Simulation summary

- In₂Ag₂SeS₃ [C2]: PBEsol (remark: doubtful: the gap is so narrow that the bands may be inverted) me* 0.05 m0
- rock-salt TiN [Fm-3m], -1.5% biaxial strain in the (110) plane: MACE-MPA-0 (machine-learned potential) strain-induced change in total energy 6.958 meV/atom, mean in-plane stress (negative in compression) -8.020 GPa